Simulation summary

Sr3NiZn2Sb4 (Cm)
functional: r²SCAN
heat of formation: -0.7 eV atom⁻¹

niobium platinum silicide NbPt3Si (P4/nmm)
functional: r²SCAN
volumetric mass density: 14.95 g/cm3
decomposition energy (negative if stable): 32 meV/atom
E_coh per atom: 6.38 eV atom⁻¹
D(E_F): 0.36 per eV per atom